ScCuY2O6 (P-1) | DFT (r2SCAN) | modulus of rigidity 78 GPa | elastic modulus (E) 202 GPa